| Formula | Space group | Case | Theory | Remark | Result | measured |
|---|---|---|---|---|---|---|
| gas-phase reaction Ir(acac)3 → Ir(acac)2(CH3) + CH3C(O)CHCO | - | acac: acetylacetonate | transition-state theory on PBE0-D3(BJ) with Lindemann falloff | the same calculation in ωB97M-V missed its lab check on main-group rates; a bond opens before this saddle, over an unknown barrier | upper-limit log10 k (k in s⁻¹) at 300 °C with 100 Pa of N₂ as bath gas -18.8 | - |
| aqueous cleavage of the Si-N bond of SiF3-NHSiH3 (a cluster model of silicon nitride) by acetic acid | - | extra explicit waters: 3, etchant: 1 M, mechanism: associative | ωB97M-V/SMD//B3LYP-D4 | this method missed its lab check; ωB97M-V's Si-N barriers are far below those from measured etch rates | Gibbs energy of activation at 25 °C taken as the largest increase from the reactants or any preceding minimum on or off the reaction path 45.2 kJ/mol; per-bond log10 TST rate (rate in s⁻¹) for 1 M etchant at T = 25 °C 4.9 | - |
| baddeleyite (ZrO₂) | - | Hᵢ-V(O), defect charge -2, S = 1/2, O position (4 × Zr, d_avg = 2.21 Å), ~C1 point symmetry | hybrid DFT (HSE06) | - | total net spin on hydrogen atoms 0.02 electrons; total net spin on oxygen atoms 0.26 electrons; total net spin on zirconium atoms 0.72 electrons | - |
| an isolated pair of neutral F and Ta atoms | - | lowest electronic state found, relative to the separate atoms | scalar-relativistic ωB97M-V | not checked against measurements; lacks spin-orbit coupling, which matters here | energy relative to the separated atoms at R = 0.8 Å 162.8 eV; energy relative to the separated atoms at R = 0.9 Å 94.34 eV; energy relative to the separated atoms at R = 1 Å 54.55 eV; energy relative to the separated atoms at R = 1.1 Å 30.47 eV; energy relative to the separated atoms at R = 1.2 Å 15.41 eV; energy relative to the separated atoms at R = 1.3 Å 5.967 eV | - |
| transition state of the gas-phase protolysis Ir(EtCp)(cod) + CH3OH → Ir(CH3O)(cod) + EtCpH | - | singlet path; EtCpH: 1-ethylcyclopentadiene, cod: 1,5-cyclooctadiene | ωB97X-D3(BJ) | - | H-C distance (forming bond) 1.27 Å; Mayer's bond order for the nascent hydrogen-carbon bond 0.61 | - |
| O_i defect in amorphous In-Ga-Zn oxide, cation ratio In:Ga:Zn = 2:3:1 | - | at a site where it rests at charge 0 as a peroxide ion, with O bonded to Ga at 1.95 Å, In at 2.11 Å, and O bonded to Ga at 2.09 Å, In at 2.17 Å, In at 2.27 Å | DFT (r2SCAN) | a learned potential made the glass; not checked against measurements, and a related check on crystals missed; a single hole may be bound too weakly; one site in one model; a lower form of another sort isn't counted | (0/-) charge transition level below the CBM 0.65 eV; (-/2-) charge transition level below the CBM 1.37 eV; (0/-) charge transition level above the VBM 0.97 eV; (-/2-) charge transition level above the VBM 0.25 eV | - |
| amorphous Al2O3 with 7.2 OH per nm² | - | MoO2Br2 adsorbed on a full inhibitor layer of aniline (bound by aniline + OH* → C6H6N* + H2O; 4.5 per nm²), 1.11 nm² cell, gas at 10 Pa | transition-state theory on HSE06-D3(BJ)//r2SCAN+rVV10 | not checked against measurements; one patch of a glass that a learned potential made; the slab has a lower form; with estimated vibrations | lg θ_eq for molecular adsorption at 400 °C, with no reactions considered -10.9 | - |
| 4H-SiC | - | B(Si)-B(C), 4H polytype, charge -1, spin 1/2, on the hexagonal site of Si and the quasi-cubic site of C, about Cs symmetry, nucleus: Si with 3 C at 1.89 to 1.91 Å and 1 B at 1.94 Å, 1.94 Å from the atom with the most spin | DD-PBE0 on HSE06 geometries | the isotropic part lacks core polarization | ²⁹Si a_iso 13.2 MHz; anisotropic HF interaction constant b for ²⁹Si (defined by A∥ = a + 2b) -0.82 MHz | - |
| As₂Se₃ | C2/m, no. 12 | Cᵢ | DD-RSH-CAM | a lower state may be missing; a charge may not be stable; this method missed its lab check | (4+/2+) charge transition level above the VBM 0.02 eV; (4+/2+) charge transition level below the CBM 0.92 eV | - |
| Al(CH₃)₂Cl + HI → Al(CH₃)ClI + CH₄ (gas-phase protonolysis) | - | - | PW6B95-D3(BJ)//ωB97X-D3(BJ) | - | ΔH_r(T = 298 K) -147.4 kJ/mol | - |
| NbP | I4₁md, no. 109 | unsupported Ø 0.78 nm nanowire with [110] axial orientation, made, Nb₇P₇ per period, 14 atoms in total | RPBE on rescaled r2SCAN geometries | - | density of states at the Fermi level 0.502 states/(eV atom) | - |
| clean W(110) surface | - | reaction [C5H7O2]* + AlMe2(OiPr) → Me* + [C5H7O2]AlMe(OiPr)* (AlMe2(OiPr) = isopropoxodimethylaluminium) at a full inhibitor layer of acetylacetone (enol) (bound by Hacac → C5H7O2* + ½ H2; 2.7 per nm²), simulation cell cross-section 1.48 nm² | optB88-vdW//r2SCAN+rVV10 | not checked against measurements; from a constrained structure, not a true saddle | ΔE_TS (vs. separated reactants) 0.34 eV; transition-state energy relative to the adsorbed state 1.05 eV | - |
| gaseous TaF2Cl3⁺ | - | doublet, cation of: trichlorodifluorotantalum | ωB97X-D3(BJ) | - | widest angle at tantalum between Ta–Cl and Ta–F bonds 141 degrees; F–Ta–F angle 98 degrees | - |
| gas-phase dissociation AlH2(iBu)⁻ → AlH(iBu) + H⁻ | - | - | ωB97M-V//ωB97X-D3(BJ) | not checked against measurements | energy change on dissociation at 0 K 3.02 eV | - |
| the gas-phase dissociative electron attachment e⁻ + AlFCl → AlCl + F⁻ | - | - | B2GP-PLYP-D3(BJ)//ωB97X-D3(BJ) | not checked against measurements | thermodynamic threshold (T = 0 K) 1.28 eV | - |
| gaseous Ga(NMe2)(OH)2 | - | - | PBE0-D3(BJ) | - | interatomic distance between the central gallium atom and the nitrogen atom of the ligand 1.795 Å; interatomic distance between the central gallium atom and the oxygen atom of the ligand 1.777 Å; intrinsic atomic orbital charge on the central Ga 1.19 e; q(Ga) of the central atom from Bader analysis 1.80 e | - |
| α-quartz SiO₂ | - | Ge(Si)-As(Si), spin-1/2 center with charge 0 and roughly C1 symmetry | DD-PBE0 on HSE06 geometries | this charge is never the stable one | total net spin on arsenic atoms 0.37 electrons; total net spin on germanium atoms 0.00 electrons; total net spin on oxygen atoms 0.63 electrons; total net spin on silicon atoms 0.01 electrons | - |
| a-HfO₂ slab with 6.7 surface OH per nm² | - | MoO2Cl2 adsorbed on a full inhibitor layer of acetic acid (bound by AcOH + OH* → C2H3O2* + H2O; 6.7 per nm²), at a gas pressure of 10 Pa, in a 1.19 nm² simulation cell | transition-state theory on ωB97M-V//r2SCAN+rVV10 | not checked against measurements; one patch of a glass that a learned potential made; with estimated vibrations | lg θ_eq for molecular adsorption at 400 °C, with no reactions considered -5.9 | - |
| SiClI2 adsorbed on Si-terminated ZrSi2(021) (axes c < a < b) | - | - | rev-vdW-DF2 | - | net charge of the adsorbed species by Bader analysis -0.45 e; ΔWF on adsorption, 0.92 nm² per adsorbate -0.32 eV; highest harmonic vibrational frequency of the adsorbate 510 1/cm | - |
| vacancy-compensated Y-doped Pca2₁ Hf₀.₅Zr₀.₅O₂, Y on 6.25% of cation sites and vacancies on 1.56% of O sites | - | stress-free, one Hf₁₅Zr₁₅Y₂O₆₃ SQS, monodomain, 1 = long axis, 3 = polarization direction with fluorite as the nonpolar reference | DFT (PBEsol) | not checked against measurements | elastic stiffness coefficient c44 (Voigt notation) 81 GPa; elastic stiffness coefficient c55 (Voigt notation) 77 GPa; elastic stiffness coefficient c66 (Voigt notation) 112 GPa | - |
| clean Cu(111) surface | - | trichloro(cyclopentadienyl)hafnium adsorbed on a full inhibitor layer of aniline (bound by aniline → C6H6N* + ½ H2; 5.4 per nm²), less one molecule per cell,, simulation cell cross-section 1.48 nm² | r2SCAN+rVV10 | not checked against measurements | energy of molecular adsorption, with negative values meaning bound -0.55 eV | - |
| (1 1 1)-oriented Pb surface | Fm-3m, no. 225 | no reconstruction | r2SCAN+rVV10 on rescaled PBEsol geometries | not checked against measurements | vacuum work function 3.85 eV | work function = 4.05 eV (single crystal, (111) face, angle-resolved photoemission) |
| Sn at the Σ5 (210)[001] symmetric tilt grain boundary in fcc Ir | - | substituting for Ir, 3.03 solute atoms per nm² | DFT (r2SCAN) | - | minimum Sn-Ir internuclear distance 2.82 Å; net Bader charge of the Sn solute atom 1.04 e; additional expansion perpendicular to the boundary plane vs. the clean boundary 0.15 Å | - |
| cyclo[C(CHCH₃)CHCHCHCH]* → cyclo[C(CHCH₃)CCHCHCH]* + H* on the Si-terminated (111) surface of NiSi₂ | - | - | rev-vdW-DF2 | not checked against measurements | energy of reaction with all species adsorbed separately 0.54 eV | - |